Simulation summary

SiO2 on Si(111), interstitial H (charge -1; 6.0 Å into the amorphous SiO2 from the interface; nearest its centre are H at 0.0 Å, Si at 1.5 Å and O at 2.2 Å) in a stack / PBEsol on HSE06 geometries (remark: atoms' shifts narrowly missed their lab check; one small model of the interface) / change in initial-state Si 2p binding energy caused by the defect at one atom 1.5 Å from its centre -1.61 eV / change in initial-state O 1s binding energy caused by the defect at one atom 2.2 Å from its centre -2.21 eV / change in initial-state O 1s binding energy caused by the defect at one atom 2.3 Å from its centre -1.98 eV / change in initial-state Si 2p binding energy caused by the defect at one atom 2.5 Å from its centre -1.09 eV / initial-state ΔBE(O 1s) due to the defect (single atom, lower ΔBE of 2 site types 2.6 Å from defect center) -1.27 eV / defect-induced ΔEB(O 1s) (initial state, one atom 2.6 Å from the defect center, higher of 2 distinct values there) -0.73 eV